Relaxed structures from a DFT study of SiH3SiHSiH3 adsorbed on Si-terminated NiSi2(111) precovered with 8.7 Cl per nm²

They can include metastable forms and reference structures, such as a clean host or a free molecule. Learned potentials proposed many of the starting structures, and made any amorphous part.

A slab (Cl10H7Ni36Si75), relaxed in rev-vdW-DF2 with the first 54 atoms held:
128
Lattice="11.5344 0 0 -5.7672 9.9891 0 0 0 30" pbc="T T F"
Si 0 2.22 6
Si 3.845 2.22 6
Si 7.69 2.22 6
Si -1.922 5.55 6
Si 1.922 5.55 6
Si 5.767 5.55 6
Si -3.845 8.879 6
Si 0 8.879 6
Si 3.845 8.879 6
Ni 1.922 1.11 6.785
Ni 5.767 1.11 6.785
Ni 9.612 1.11 6.785
Ni 0 4.44 6.785
Ni 3.845 4.44 6.785
Ni 7.69 4.44 6.785
Ni -1.922 7.769 6.785
Ni 1.922 7.769 6.785
Ni 5.767 7.769 6.785
Si 0 0 7.57
Si 3.845 0 7.57
Si 7.69 0 7.57
Si -1.922 3.33 7.57
Si 1.922 3.33 7.57
Si 5.767 3.33 7.57
Si -3.845 6.659 7.57
Si 0 6.659 7.57
Si 3.845 6.659 7.57
Si 1.922 1.11 9.139
Si 5.767 1.11 9.139
Si 9.612 1.11 9.139
Si 0 4.44 9.139
Si 3.845 4.44 9.139
Si 7.69 4.44 9.139
Si -1.922 7.769 9.139
Si 1.922 7.769 9.139
Si 5.767 7.769 9.139
Ni 0 0 9.924
Ni 3.845 0 9.924
Ni 7.69 0 9.924
Ni -1.922 3.33 9.924
Ni 1.922 3.33 9.924
Ni 5.767 3.33 9.924
Ni -3.845 6.659 9.924
Ni 0 6.659 9.924
Ni 3.845 6.659 9.924
Si 0 2.22 10.709
Si 3.845 2.22 10.709
Si 7.69 2.22 10.709
Si -1.922 5.55 10.709
Si 1.922 5.55 10.709
Si 5.767 5.55 10.709
Si -3.845 8.879 10.709
Si 0 8.879 10.709
Si 3.845 8.879 10.709
Si -1.888 3.305 12.279
Si 1.949 3.322 12.268
Si 5.811 3.309 12.293
Si -3.814 6.632 12.311
Si 0.006 6.641 12.286
Si 3.874 6.637 12.307
Si -5.74 9.986 12.291
Si -1.894 9.985 12.291
Si 1.948 9.984 12.294
Ni 0.047 2.213 13.028
Ni 3.876 2.217 13.025
Ni 7.742 2.202 13.042
Ni 1.922 5.538 12.996
Ni 0.021 8.874 13.043
Ni 3.868 8.885 13.04
Ni -1.891 5.497 13.061
Ni 5.807 5.506 13.079
Ni -3.808 8.882 13.053
Si 5.804 1.121 13.824
Si -1.888 7.722 13.785
Si 1.948 7.754 13.817
Si 5.787 7.757 13.765
Si 1.961 1.115 13.886
Si 9.669 1.124 13.911
Si 0.025 4.405 13.948
Si 3.839 4.427 13.858
Si 7.733 4.392 13.941
Si 0.112 2.203 15.416
Si 3.847 2.2 15.438
Si 1.898 5.555 15.364
Si 7.788 2.184 15.492
Si -1.869 5.412 15.537
Si 5.73 5.485 15.541
Si -3.803 8.801 15.492
Si 0.043 8.839 15.489
Si 3.861 8.874 15.489
Ni -1.871 7.666 16.007
Ni 5.769 7.716 15.989
Ni 5.82 1.094 16.053
Ni 3.75 4.437 16.13
Ni 1.948 7.737 16.076
Ni 1.988 0.968 16.162
Ni 9.739 1.112 16.192
Ni 7.628 4.402 16.223
Ni 0.091 4.355 16.291
Si -3.85 6.68 16.888
Si 5.772 9.848 16.945
Si -1.789 9.852 16.896
Si 5.613 3.268 16.97
Si 0.029 6.625 16.991
Si 3.851 6.659 16.951
Si 1.977 9.973 16.958
Si 1.991 4.015 17.574
Si -1.147 2.842 17.741
Cl 2.067 1.959 18.202
Cl 8.509 3.849 18.27
Cl 5.424 3.25 19.044
Cl -0.268 6.825 19.032
Cl -3.844 6.867 18.952
Cl 4.202 6.881 18.977
Cl 5.822 9.675 19.03
Cl -1.683 9.758 18.968
Cl 1.938 9.934 19.032
Cl 2.057 4.69 19.543
Si -0.787 2.789 20.16
H -0.852 4.272 20.39
H 2.316 1.793 20.945
H 7.582 2.442 20.991
Si 8.93 2.002 21.445
Si 0.952 1.949 21.519
H 8.967 0.52 21.608
H 0.503 0.629 22.059
H 1.016 2.922 22.654
H 9.206 2.613 22.786

A slab (Cl10H7Ni36Si75), relaxed in rev-vdW-DF2 with the first 54 atoms held:
128
Lattice="11.5344 0 0 -5.7672 9.9891 0 0 0 30" pbc="T T F"
Si 0 2.22 6
Si 3.845 2.22 6
Si 7.69 2.22 6
Si -1.922 5.55 6
Si 1.922 5.55 6
Si 5.767 5.55 6
Si -3.845 8.879 6
Si 0 8.879 6
Si 3.845 8.879 6
Ni 1.922 1.11 6.785
Ni 5.767 1.11 6.785
Ni 9.612 1.11 6.785
Ni 0 4.44 6.785
Ni 3.845 4.44 6.785
Ni 7.69 4.44 6.785
Ni -1.922 7.769 6.785
Ni 1.922 7.769 6.785
Ni 5.767 7.769 6.785
Si 0 0 7.57
Si 3.845 0 7.57
Si 7.69 0 7.57
Si -1.922 3.33 7.57
Si 1.922 3.33 7.57
Si 5.767 3.33 7.57
Si -3.845 6.659 7.57
Si 0 6.659 7.57
Si 3.845 6.659 7.57
Si 1.922 1.11 9.139
Si 5.767 1.11 9.139
Si 9.612 1.11 9.139
Si 0 4.44 9.139
Si 3.845 4.44 9.139
Si 7.69 4.44 9.139
Si -1.922 7.769 9.139
Si 1.922 7.769 9.139
Si 5.767 7.769 9.139
Ni 0 0 9.924
Ni 3.845 0 9.924
Ni 7.69 0 9.924
Ni -1.922 3.33 9.924
Ni 1.922 3.33 9.924
Ni 5.767 3.33 9.924
Ni -3.845 6.659 9.924
Ni 0 6.659 9.924
Ni 3.845 6.659 9.924
Si 0 2.22 10.709
Si 3.845 2.22 10.709
Si 7.69 2.22 10.709
Si -1.922 5.55 10.709
Si 1.922 5.55 10.709
Si 5.767 5.55 10.709
Si -3.845 8.879 10.709
Si 0 8.879 10.709
Si 3.845 8.879 10.709
Si -1.875 3.324 12.281
Si 1.963 3.302 12.293
Si 5.809 3.305 12.272
Si 0.025 6.64 12.303
Si 7.694 6.64 12.279
Si 3.885 6.652 12.293
Si -5.733 9.97 12.295
Si -1.912 9.955 12.29
Si 1.957 9.976 12.305
Ni 3.889 2.182 13.025
Ni 7.756 2.222 13
Ni -1.924 5.547 13.045
Ni 5.786 5.511 13.022
Ni 0.053 2.197 13.051
Ni 1.975 5.514 13.055
Ni -3.835 8.84 13.054
Ni 0.001 8.864 13.059
Ni 3.902 8.867 13.064
Si 1.976 1.067 13.83
Si 5.833 1.117 13.837
Si 0.002 4.433 13.767
Si 1.96 7.76 13.753
Si 9.663 1.097 13.864
Si 3.891 4.393 13.88
Si 7.704 4.436 13.922
Si 5.803 7.709 13.929
Si -1.92 7.755 13.911
Si 3.935 2.209 15.429
Si 7.822 2.237 15.364
Si 5.758 5.448 15.406
Si 0.059 2.184 15.499
Si -1.965 5.566 15.489
Si 1.95 5.555 15.486
Si -3.848 8.81 15.506
Si 0.086 8.932 15.503
Si 3.971 8.899 15.548
Ni -0.007 4.449 15.983
Ni 2.003 7.801 15.972
Ni 1.995 1.057 16.069
Ni 5.938 1.181 16.099
Ni 9.696 1.127 16.151
Ni 3.783 4.417 16.16
Ni 7.665 4.41 16.25
Ni 5.807 7.656 16.223
Ni -1.809 7.836 16.175
Si 3.999 0.145 16.911
Si 1.831 3.28 16.876
Si 0.136 6.654 16.856
Si 3.811 6.693 16.941
Si -1.874 3.369 16.975
Si 2.022 9.981 16.951
Si -5.667 9.973 17.126
Si 6.416 2.928 17.55
Si 7.111 6.264 17.59
Cl 4.571 3.791 18.222
Cl -2.668 7.369 18.22
Cl 1.619 3.141 18.946
Cl 0.259 6.598 18.922
Cl 4.131 0.332 18.984
Cl -1.624 3.816 18.986
Cl 3.46 6.58 18.979
Cl 2.003 9.514 18.97
Cl 7.024 2.523 19.489
Cl 6.605 5.919 19.596
H 4.907 8.578 19.618
Si 5.815 9.762 19.552
H -2.896 8.279 20.714
H 9.145 1.601 20.818
Si 10.57 1.278 21.07
Si -3.983 9.222 21.073
H -0.16 2.513 21.291
H 2.368 0.509 21.587
H -4.791 8.602 22.169
H 10.639 0.46 22.325

A slab (Cl10H7Ni36Si75), relaxed in rev-vdW-DF2 with the first 54 atoms held:
128
Lattice="11.5344 0 0 -5.7672 9.9891 0 0 0 30" pbc="T T F"
Si 0 2.22 6
Si 3.845 2.22 6
Si 7.69 2.22 6
Si -1.922 5.55 6
Si 1.922 5.55 6
Si 5.767 5.55 6
Si -3.845 8.879 6
Si 0 8.879 6
Si 3.845 8.879 6
Ni 1.922 1.11 6.785
Ni 5.767 1.11 6.785
Ni 9.612 1.11 6.785
Ni 0 4.44 6.785
Ni 3.845 4.44 6.785
Ni 7.69 4.44 6.785
Ni -1.922 7.769 6.785
Ni 1.922 7.769 6.785
Ni 5.767 7.769 6.785
Si 0 0 7.57
Si 3.845 0 7.57
Si 7.69 0 7.57
Si -1.922 3.33 7.57
Si 1.922 3.33 7.57
Si 5.767 3.33 7.57
Si -3.845 6.659 7.57
Si 0 6.659 7.57
Si 3.845 6.659 7.57
Si 1.922 1.11 9.139
Si 5.767 1.11 9.139
Si 9.612 1.11 9.139
Si 0 4.44 9.139
Si 3.845 4.44 9.139
Si 7.69 4.44 9.139
Si -1.922 7.769 9.139
Si 1.922 7.769 9.139
Si 5.767 7.769 9.139
Ni 0 0 9.924
Ni 3.845 0 9.924
Ni 7.69 0 9.924
Ni -1.922 3.33 9.924
Ni 1.922 3.33 9.924
Ni 5.767 3.33 9.924
Ni -3.845 6.659 9.924
Ni 0 6.659 9.924
Ni 3.845 6.659 9.924
Si 0 2.22 10.709
Si 3.845 2.22 10.709
Si 7.69 2.22 10.709
Si -1.922 5.55 10.709
Si 1.922 5.55 10.709
Si 5.767 5.55 10.709
Si -3.845 8.879 10.709
Si 0 8.879 10.709
Si 3.845 8.879 10.709
Si 7.71 0.002 12.277
Si -1.881 3.31 12.269
Si 1.947 3.312 12.306
Si 5.803 3.303 12.292
Si -3.805 6.631 12.293
Si 3.867 6.65 12.308
Si 0.034 6.658 12.288
Si -5.749 9.96 12.285
Si -1.889 9.965 12.297
Ni 0.022 2.179 13.012
Ni 3.892 2.18 13.042
Ni 7.742 2.22 13.022
Ni -1.868 5.524 13.033
Ni -3.809 8.841 13.029
Ni 0.042 8.878 13.048
Ni 5.816 5.523 13.055
Ni 1.931 5.553 13.07
Ni 3.842 8.886 13.054
Si 1.952 1.079 13.821
Si 3.868 4.41 13.763
Si -1.867 7.743 13.814
Si 5.769 7.77 13.777
Si 5.846 1.102 13.908
Si 9.628 1.104 13.949
Si 0.02 4.386 13.892
Si 7.747 4.42 13.883
Si 1.938 7.77 13.932
Si 0.036 2.127 15.396
Si 7.791 2.273 15.414
Si -1.878 5.473 15.447
Si 3.902 2.122 15.496
Si 1.911 5.454 15.528
Si 5.768 5.523 15.491
Si -3.823 8.833 15.469
Si 0.061 8.89 15.494
Si 3.797 8.921 15.508
Ni 3.849 4.352 15.986
Ni -1.874 7.74 16.043
Ni 5.73 7.771 15.999
Ni 1.955 1.032 16.078
Ni 5.894 1.117 16.186
Ni 0.025 4.267 16.179
Ni 7.665 4.494 16.163
Ni 1.915 7.634 16.209
Ni 9.656 1.152 16.293
Si 1.985 3.215 16.945
Si 5.709 3.313 16.948
Si -0.085 6.483 16.947
Si 3.914 6.535 16.881
Si -3.868 6.761 16.897
Si -5.736 9.938 16.971
Si -1.859 9.953 16.983
Si 7.743 0.681 17.583
Si -1.139 2.897 17.789
Cl 8.629 4.097 18.189
Cl 1.921 8.614 18.265
Cl 4.018 6.397 18.947
Cl 2.331 3.209 18.99
Cl 5.58 3.52 19.002
Cl -0.297 6.507 19.016
Cl -3.928 6.943 18.964
Cl 5.659 9.611 19.024
Cl -1.801 9.92 19.059
Cl 7.823 1.278 19.605
Si -0.705 2.993 20.23
H 0.138 4.223 20.293
H 7.936 4.408 21.019
H 1.742 0.987 21.11
Si 0.408 1.438 21.596
Si 9.028 3.606 21.643
H 11.077 0.26 21.896
H 8.435 2.406 22.305
H -1.849 4.438 22.7
H 0.593 2.211 22.866

A slab (Cl10Ni36Si72), relaxed in rev-vdW-DF2 with the first 54 atoms held:
118
Lattice="11.5344 0 0 -5.7672 9.9891 0 0 0 30" pbc="T T F"
Si 0 2.22 6
Si 3.845 2.22 6
Si 7.69 2.22 6
Si -1.922 5.55 6
Si 1.922 5.55 6
Si 5.767 5.55 6
Si -3.845 8.879 6
Si 0 8.879 6
Si 3.845 8.879 6
Ni 1.922 1.11 6.785
Ni 5.767 1.11 6.785
Ni 9.612 1.11 6.785
Ni 0 4.44 6.785
Ni 3.845 4.44 6.785
Ni 7.69 4.44 6.785
Ni -1.922 7.769 6.785
Ni 1.922 7.769 6.785
Ni 5.767 7.769 6.785
Si 0 0 7.57
Si 3.845 0 7.57
Si 7.69 0 7.57
Si -1.922 3.33 7.57
Si 1.922 3.33 7.57
Si 5.767 3.33 7.57
Si -3.845 6.659 7.57
Si 0 6.659 7.57
Si 3.845 6.659 7.57
Si 1.922 1.11 9.139
Si 5.767 1.11 9.139
Si 9.612 1.11 9.139
Si 0 4.44 9.139
Si 3.845 4.44 9.139
Si 7.69 4.44 9.139
Si -1.922 7.769 9.139
Si 1.922 7.769 9.139
Si 5.767 7.769 9.139
Ni 0 0 9.924
Ni 3.845 0 9.924
Ni 7.69 0 9.924
Ni -1.922 3.33 9.924
Ni 1.922 3.33 9.924
Ni 5.767 3.33 9.924
Ni -3.845 6.659 9.924
Ni 0 6.659 9.924
Ni 3.845 6.659 9.924
Si 0 2.22 10.709
Si 3.845 2.22 10.709
Si 7.69 2.22 10.709
Si -1.922 5.55 10.709
Si 1.922 5.55 10.709
Si 5.767 5.55 10.709
Si -3.845 8.879 10.709
Si 0 8.879 10.709
Si 3.845 8.879 10.709
Si -1.895 3.304 12.302
Si 1.946 3.316 12.278
Si 5.79 3.303 12.3
Si -3.821 6.641 12.316
Si 0.019 6.637 12.292
Si 3.873 6.638 12.292
Si -5.739 9.983 12.297
Si -1.9 9.981 12.295
Si 1.946 9.973 12.3
Ni 0.042 2.21 13.04
Ni 3.856 2.209 13.034
Ni 7.716 2.192 13.036
Ni -1.889 5.511 13.044
Ni 1.948 5.536 12.989
Ni 5.782 5.514 13.044
Ni 0.024 8.864 13.032
Ni 3.873 8.866 13.032
Ni -3.819 8.889 13.06
Si 5.772 1.104 13.824
Si 9.656 1.105 13.823
Si 7.714 4.406 13.833
Si -1.893 7.741 13.789
Si 1.948 7.743 13.825
Si 5.788 7.743 13.785
Si 1.952 1.112 13.924
Si 0.045 4.416 13.889
Si 3.852 4.415 13.887
Si 1.962 5.54 15.362
Si 0.08 2.198 15.493
Si 3.848 2.197 15.485
Si 7.731 2.154 15.524
Si -1.851 5.456 15.53
Si 5.779 5.456 15.526
Si -3.801 8.792 15.526
Si 0.052 8.818 15.488
Si 3.876 8.819 15.489
Ni -1.868 7.675 16.019
Ni 5.8 7.676 16.015
Ni 5.794 1.065 16.059
Ni 9.668 1.065 16.059
Ni 7.731 4.364 16.079
Ni 1.964 7.714 16.087
Ni 1.969 0.972 16.201
Ni 0.119 4.415 16.177
Ni 3.81 4.413 16.175
Si 7.731 6.578 16.916
Si -1.801 9.847 16.93
Si 5.737 9.85 16.92
Si -1.85 3.277 16.99
Si 5.774 3.275 16.991
Si 0.046 6.633 16.999
Si 3.881 6.63 16.99
Si 1.962 9.939 16.964
Si 1.965 4.005 17.59
Cl 1.968 1.964 18.259
Cl -3.802 6.628 18.982
Cl -0.26 6.842 19.031
Cl 4.199 6.842 19.02
Cl -1.716 9.766 19
Cl 5.653 9.763 18.989
Cl 1.968 9.986 19.033
Cl -1.843 3.257 19.064
Cl 5.774 3.255 19.064
Cl 1.972 4.665 19.562
